First-principles data

C16 Zr2Ni (space group I4/mcm) by r2SCAN => density of states within about 0.4 eV of the Fermi level 1.067 states/eV per atom, highest zone-centre vibration of the computed cell 206.7 cm⁻¹